Simulation summary

crystal & symmetry & case & method & result \\
\hline
InSe & - & sheet, -1.2% uniaxial strain in its plane, at right angles to a shortest lattice vector & DFT-PBEsol & ionization potential 6.01 eV \\
Sr2CdReO6 & Fm-3m & - & DFT-r2SCAN & maximum site-projected spin moment 0.789 Bohr magnetons \\